Calculated properties

r2SCAN on r2SCAN+rVV10 geometries run on low-cristobalite SiO2 (101) facet carrying trimethylsilyloxy groups at 2.4/nm² and OH at 2.4/nm², C atom (in a molecule with no bond to the surface; bonded to 3 H and C; 1.4 Å below the adsorbate-free surface's top heavy atom) of intact adsorbed acetylacetone (enol), areal coverage of 0.61 per square nanometer (remark: one of several forms of this termination; at best metastable, as a reacted form is lower) finished: Bader charge of C (ground state) = 0.00 e, Bader charge of C (with the core hole, counting its charge) = -1.15 e, adsorbate's gain of Bader electrons with the core hole (which overstates the charge transfer) = 0.07